formula & space group & functional & remark & result \\
\hline
Ni2GaSi & P4/mmm & MACE-MPA-0 (machine-learned potential) & - & single-crystal elastic constant C44 43.42 GPa; Poisson's ratio (Hill) 0.401; polycrystalline longitudinal elastic wave velocity vl 5.073 km s⁻¹; transverse sound velocity vt of the polycrystalline aggregate 2.060 km s⁻¹; θD from elastic constants 305.2 K \\
Sc2Mn2CSi2 & I4/mmm & PBEsol+DMFT & - & highest long-lived on-site d-electron moment in the paramagnetic (PM) phase 0.580 μ_B; largest instantaneous d-shell magnetic moment 1.972 μ_B \\
orthorhombic TaMn2Co3 & Cmmm & GGA-PBEsol & without LO-TO splitting & highest-frequency Γ mode without LO–TO splitting 280 cm-1 \\
TaTiNi10 & C2/m & HSE & - & mean atomic volume 11.3 Å3/atom \\